{"formula": "tetragonal La2MgPt4Si3", "sg": "P-4m2", "xc": "DFT-r2SCAN", "density of states at the Fermi energy including spin-orbit interaction [per eV per atom]": 0.41, "atomisation energy per atom including spin-orbit effects [eV atom⁻¹]": 5.52}
{"formula": "YPSe2S2", "sg": "P-1", "xc": "r2SCAN+rVV10", "electric field gradient (EFG) Vzz at yttrium nuclei [×10²¹ V/m²]": 3.03, "electric field gradient asymmetry η at the yttrium nucleus": 0.93, "electric field gradient (EFG) Vzz at phosphorus nuclei [×10²¹ V/m²]": -1.75, "electric field gradient asymmetry η at the phosphorus nucleus": 0.39}
{"formula": "tetragonal MgHf8", "sg": "I4/mmm", "xc": "DFT-r2SCAN", "smallest hafnium–hafnium separation d_min [Å]": 3.08, "Mg–Hf nearest-neighbor distance [Å]": 3.19}
{"formula": "cubic LaPd3S4", "sg": "Pm-3n", "xc": "DFT-r2SCAN", "ε1 at 633 nm": 7.5, "imaginary dielectric function ε2(633 nm)": 13}
{"formula": "trigonal KSrLaCl6", "sg": "P-31c", "xc": "r2SCAN+rVV10", "number of 3p electrons per potassium atom in filled states": 6.0, "centroid of the occupied K 3p PDOS (E_VBM = 0) [eV]": -10.79, "number of 5d electrons per lanthanum atom in filled states": 1.5, "number of 4f electrons per lanthanum atom in filled states": 0.2, "centroid of the occupied La 4f PDOS (E_VBM = 0) [eV]": -0.55, "number of 3p electrons per chlorine atom in filled states": 5.6}
{"formula": "monoclinic ZrPtZn3", "sg": "P21/m", "xc": "DFT-r2SCAN", "ε1 at 633 nm": -0.46, "imaginary dielectric function ε2(633 nm)": 20}
{"formula": "cubic EuIrAgH6", "sg": "F-43m", "case": "Mössbauer hyperfine parameters of 151Eu", "xc": "DFT-r2SCAN", "isomeric shift of Eu referred to EuF3 [mm/s]": -11.0, "eQV_zz(Eu) [mm/s]": 0.00}
{"formula": "CrRh4IrGa2", "sg": "P4/mmm", "xc": "DFT-r2SCAN", "Cr 3d partial density of states at the Fermi level per eV per Cr atom": 0.41, "Rh 4d partial density of states at the Fermi level per eV per Rh atom": 0.50, "Ir 5d partial density of states at the Fermi level per eV per Ir atom": 0.93, "Ga 4s partial density of states at the Fermi level per eV per Ga atom": 0.050, "Ga 4p partial density of states at the Fermi level per eV per Ga atom": 0.19}
{"formula": "orthorhombic SrY2TiN4", "sg": "Cmcm", "xc": "DFT-r2SCAN", "average net Bader charge per Sr atom [e]": 1.50, "average net Bader charge per Y atom [e]": 1.99, "average net Bader charge per Ti atom [e]": 1.88, "average net Bader charge per N atom [e]": -1.84}
{"formula": "tetragonal LaAuAl5", "sg": "P4/mmm", "xc": "DFT-r2SCAN", "interband ε2 at 0.5 eV": 44, "interband ε2 at 0.75 eV": 43, "interband ε2 at 1 eV": 40, "interband ε2 at 1.25 eV": 28, "interband ε2 at 1.5 eV": 22, "interband ε2 at 2 eV": 21}
{"formula": "tetragonal Cs2PtH4", "sg": "P42/mnm", "xc": "DFT-r2SCAN", "calculated band gap [eV]": 3.6}
{"formula": "monoclinic La4BiPS2", "sg": "P2/m", "xc": "r2SCAN+rVV10", "E_f [eV atom⁻¹]": -2.0}